Ti5P6 (#65) by MACE-MPA-0 (machine-learned potential) (remark: without LO-TO splitting) -> highest-frequency Γ mode without LO–TO splitting 385 cm-1
Cu6SnWSe8 (#216) by PET-OMAD-S (machine-learned potential) -> volume 21.8 A^3/atom
KLiCrO4 (I-4), +2% biaxial strain in the (001) plane, other dimensions held by MGGAC (remark: doubtful) -> hole eff. mass (directional harmonic avg.) 6.529 mₑ
ordered In0.625Ga0.375Sb (#12) by r2SCAN -> unit-cell parameter a 14.87 Å, b lattice parameter 8.369 Å, lattice parameter c 7.213 Å, crystallographic density Dx 6.891 g/cm³, average distance from each atom to its closest neighbor 2.928 Å, angle β between the conventional lattice vectors a and c 109.3 deg
Ti3Ir (P4/mmm) by LDA -> electronic density of states near the Fermi level (within about 0.2 eV) 1.564 states/eV per atom, mean Fermi velocity ⟨vF⟩ 2.734 10⁵ m/s, G_VRH 72.42 GPa, isotropic Young's modulus in the Voigt–Reuss–Hill (VRH) scheme 193.2 GPa, Hill-averaged Poisson ratio 0.334, longitudinal wave velocity of the polycrystalline aggregate 5.540 km s⁻¹
LaLuCu2O4 (#164) by DSH -> computed VBM–CBM gap 4.84 eV
Cs2SiH6 (#225) by LDA -> volume 15.3 A^3/atom
FeTi2Te4 (#12) by r2SCAN+rVV10 -> electronic density of states near the Fermi level (within about 0.2 eV) 0.764 states/eV per atom
Sr4V3O10 (#139) by r2SCAN (remark: not the ground state) -> volume 12.1 A^3/atom
Mg2CoO3 (Immm) by SevenNet-0 (machine-learned potential) (remark: not the ground state) -> G_VRH 55.35 GPa, isotropic Young's modulus in the Voigt–Reuss–Hill (VRH) scheme 147.8 GPa, maximum zone-centre vibrational frequency of the computational cell 531.9 cm-1, Hill-averaged Poisson ratio 0.335, longitudinal wave velocity of the polycrystalline aggregate 7.074 km s⁻¹, transverse elastic wave velocity in the polycrystal 3.522 km s⁻¹
Pt2Ni3Al5 (#12), (001) plane strained biaxially by -1.5% by r2SCAN -> volume 12.7 A^3/atom
ordered CdSn0.5Ge0.5P1.5As0.5 (#7) by MACE-MPA-0 (machine-learned potential) -> bulk modulus 55 GPa